* HfSe₂ (hafnium diselenide), atomically thin sheet: LDA E_vac − E_CBM 5.2 eV
* cubic vacancy-ordered double perovskite rubidium hexaiodotellurate: PET-OMat-S (machine-learned potential) V/N 47 Å³/atom
* Zn₅S₄Se (R3m): LDA E_f -0.8 eV/atom
* BaLa₂ZrO₆ (P2₁/c), uniaxially strained by -2% along [010]: GGA-PBEsol (remark: doubtful) hole conductivity effective mass (directional harmonic mean) 3.029 m0
* GeSi2O6 (C222), at 3 GPa: HSE06 calculated minimum vertical band gap 6.705 eV
* Ga₂AlP₃ (P3m1), uniaxially strained by -2% along [0001]: GGA-PBEsol strain energy 4.104 meV per atom, uniaxial stress (tension positive) -3.138 GPa
* SrFePt (Imma): GGA-PBEsol V/N 19 Å³/atom
* BaPbHf₂O₆ (P4/mmm), (001) biaxial strain, ε_∥ = +1.6%, ε_⊥ = 0: GGA-PBEsol average nearest-neighbor distance ⟨d_NN⟩ 2.250 Å, minimum distance from O to its nearest neighbors 2.042 Å, maximum first-shell O–neighbour separation r_max 2.099 Å